[r2SCAN+rVV10] fluorinated ZnO(10-10) surface of wurtzite, 11.9 F per nm², Si atom (in Cl3Si; bonded to 3 Cl, and to O of the surface) of reacted SiCl4 (split into Cl3Si (on O) and Cl (on Zn)), at a coverage of 0.75/nm² (remark: the surface is metastable, as it has a lower form; other products may be lower): shortest Si–Cl bond length = 2.02 Å, Si-Cl bond length (max) = 2.05 Å, bond length between adsorbate Si and surface O = 1.61 Å, vertical distance above the highest heavy atom of the adsorbate-free surface = 0.2 Å